When monoclinic TaCd2N3 (space group C2/m, monoclinic) (+2.4% strain along [100], no Poisson relaxation) is calculated with DFT-PBEsol, the energy difference ΔE with respect to the unstrained lattice is 6.454 meV/atom and the applied uniaxial stress (σ > 0 for tension) is 6.766 GPa.

When Ta (space group Im-3m) (+1% biaxial strain in the (111) plane, other dimensions held) is calculated with PET-MAD-S 1.6 (machine-learned potential), the energy difference ΔE with respect to the unstrained lattice is 3.492 meV/atom and the average of the two in-plane principal stresses (tension taken as positive) is 3.006 GPa.

When BaCu2P2 (space group I4/mmm) (+3.6% biaxial strain in the (100) plane) is calculated with PET-OMat-S (machine-learned potential), the energy difference ΔE with respect to the unstrained lattice is 18.97 meV/atom and the average of the two in-plane principal stresses (tension taken as positive) is 4.320 GPa.

When YZrTiNi9 (space group R3m) (+2% biaxial strain in the (0001) plane, other dimensions held) is calculated with SevenNet-0 (machine-learned potential), the energy difference ΔE with respect to the unstrained lattice is 12.32 meV/atom and the average of the two in-plane principal stresses (tension taken as positive) is 6.983 GPa.

When tetragonal CoCeGeH (space group P4/nmm, tetragonal) ((110) biaxial strain, ε = -2.4%) is calculated with DFT-r2SCAN, the energy difference ΔE with respect to the unstrained lattice is 12.56 meV/atom and the average of the two in-plane principal stresses (tension taken as positive) is -5.543 GPa.

When tetragonal AgAu8 (space group I4/mmm, tetragonal) (ε_[110] = -0.5%, uniaxial) is calculated with DFT-PBEsol (remark: doubtful: the k-mesh, or the interpolation on it, may be too coarse), the energy difference ΔE with respect to the unstrained lattice is 0.215 meV/atom and the applied uniaxial stress (σ > 0 for tension) is -0.827 GPa.

We ran PET-MAD-S 1.6 (machine-learned potential) on tetragonal Ru2MoTi (space group P4/mmm, tetragonal) ((100) biaxial strain, ε = +0.8%) and found that its energy difference ΔE with respect to the unstrained lattice is 2.089 meV/atom and its average of the two in-plane principal stresses (tension taken as positive) is 2.887 GPa.

When trigonal Ga6N2P3As (space group P3m1, trigonal) (applied [1-100]–[0001] shear of +1.5%) is calculated with optPBE-vdW, the energy difference ΔE with respect to the unstrained lattice is 0.563 meV/atom and the shearing stress (τ) is 0.652 GPa.